Si0.75Ge0.25(001)/SiO2 interface with Si0.75Ge0.25 pseudomorphically strained to Si, Si dangling bond (backed by two Si and one Ge, a model of the Pb1 centre) with added NH2 near the interface, 1.0 Å from interface 1 on the Si0.75Ge0.25 side by HSE06 hybrid DFT (remark: one site in one model; the site was built around H, so may be tight; a lower structure may be missing; the passivant also bonds to other atoms; its depth differs with its charge; not checked against measurements) -> binding energy (positive if bound) relative to a free NH2 radical (charge 0 before and after) 3.66 eV, binding energy (positive if bound) relative to a free NH2 radical (Fermi level at the VBM of Si0.75Ge0.25) 3.66 eV, binding energy (positive if bound) relative to a free NH2 radical (Fermi level at mid-gap of Si0.75Ge0.25) 3.66 eV, binding energy (positive if bound) relative to a free NH2 radical (Fermi level at the CBM of Si0.75Ge0.25) 3.54 eV
a Ga dangling bond (backed by three N) with added NH2 near the interface of Al2SiO5 on GaN(0001), 0.8 Å into the GaN from interface 1, the Ga face, (0001), of GaN against Al2SiO5 by HISS (remark: one site in one model; the site was built around H, so may be tight; a lower structure may be missing; the passivant also bonds to other atoms; its depth differs with its charge; not checked against measurements) -> binding energy (positive if bound) relative to a free NH2 radical (charge 0 before and after) 2.86 eV, binding energy (positive if bound) relative to a free NH2 radical (Fermi level at mid-gap of GaN) 1.48 eV, binding energy (positive if bound) relative to a free NH2 radical (Fermi level at the CBM of GaN) 2.86 eV
NH2 added to a Si dangling bond backed by two N and one O, near the interface between Si2N2O and the (001) face of Si, 3.4 Å from interface 2 on the amorphous Si2N2O side by r2SCAN meta-GGA (remark: one site in one model; the site was built around H, so may be tight; a lower structure may be missing; the passivant also bonds to other atoms; not checked against measurements) -> binding energy (positive if bound) relative to a free NH2 radical (charge 0 before and after) 3.48 eV, binding energy (positive if bound) relative to a free NH2 radical (Fermi level at the VBM of Si) 2.13 eV, binding energy (positive if bound) relative to a free NH2 radical (Fermi level at mid-gap of Si) 2.51 eV, binding energy (positive if bound) relative to a free NH2 radical (Fermi level at the CBM of Si) 2.89 eV
As dangling bond (backed by one Al, one Ga and one In) with added NH2 near the interface of Al2O3 on As-terminated In0.5Ga0.5As(001), depth 0.8 Å in In0.5Ga0.5As from interface 2, between its lower As-terminated (001) face and Al2O3 by HISS (remark: one site in one model; the site was built around H, so may be tight; a lower structure may be missing; the passivant also bonds to other atoms; not checked against measurements) -> binding energy (positive if bound) relative to a free NH2 radical (Fermi level at the CBM of In0.5Ga0.5As) 2.59 eV